Within r2SCAN+rVV10, R-3m YOF(01-12) on P63/mmc Ti(0001) (remark: an idealized interface; this method failed its lab check) is found to have an inverse interface capacitance with frozen ions of -3.0 m²/F and an added equivalent oxide thickness with frozen ions of -1.0 Å.
Within r2SCAN+rVV10, a MgF2(110)/TiAl(001) junction (remark: an idealized interface; this method failed its lab check) is found to have an inverse interface capacitance with frozen ions of -1.3 m²/F and an added equivalent oxide thickness with frozen ions of -0.4 Å.
a cubic HfO2(110)/Ni(110) junction was studied in r2SCAN+rVV10 (remark: an idealized interface; this method failed its lab check), where its inverse interface capacitance with frozen ions equals 0.0 m²/F and its added equivalent oxide thickness with frozen ions equals 0.0 Å.
Fd-3m MgAl2O4(110) on Im-3m W(110) was studied in r2SCAN+rVV10 (remark: an idealized interface; this method failed its lab check), where its inverse interface capacitance with frozen ions equals -1.1 m²/F and its added equivalent oxide thickness with frozen ions equals -0.4 Å.
Within r2SCAN+rVV10, a HfO2(011) (Pbca)/TiAl(101) junction (remark: an idealized interface; this method failed its lab check) is found to have an inverse interface capacitance with frozen ions of -1.0 m²/F and an added equivalent oxide thickness with frozen ions of -0.4 Å.
Within r2SCAN+rVV10, Pca21 ZrO2(110) on Pm-3m NiAl(110) (remark: an idealized interface; this method failed its lab check) is found to have an inverse interface capacitance with frozen ions of -0.3 m²/F and an added equivalent oxide thickness with frozen ions of -0.1 Å.
Within r2SCAN+rVV10, a HfSiO4(110)/rock-salt NbN(100) junction (remark: an idealized interface; this method failed its lab check) is found to have an inverse interface capacitance with frozen ions of -1.7 m²/F and an added equivalent oxide thickness with frozen ions of -0.6 Å.
Pnma CaZrO3(001) on Im-3m Nb(110) was studied in r2SCAN+rVV10 (remark: an idealized interface; this method failed its lab check), where its inverse interface capacitance with frozen ions equals -3.5 m²/F and its added equivalent oxide thickness with frozen ions equals -1.2 Å.
a hexagonal BN(0001)/ML WSe2 junction was studied in r2SCAN+rVV10 (remark: an idealized interface; this method failed its lab check), where its inverse interface capacitance with frozen ions equals 8.7 m²/F and its added equivalent oxide thickness with frozen ions equals 3.0 Å.
a hexagonal Si3N4(0001)/ML GaSe junction was studied in r2SCAN+rVV10 (remark: an idealized interface; this method failed its lab check), where its inverse interface capacitance with frozen ions equals 1.9 m²/F and its added equivalent oxide thickness with frozen ions equals 0.6 Å.
Within r2SCAN+rVV10, an YScO3(001)/Au(110) junction (remark: an idealized interface; this method failed its lab check) is found to have an inverse interface capacitance with frozen ions of 0.3 m²/F and an added equivalent oxide thickness with frozen ions of 0.1 Å.
Within r2SCAN+rVV10, a LaScO3(100)/Ta(110) junction (remark: carriers leaked into the film; an idealized interface; this method failed its lab check) is found to have an inverse interface capacitance with frozen ions of -2.1 m²/F and an added equivalent oxide thickness with frozen ions of -0.7 Å.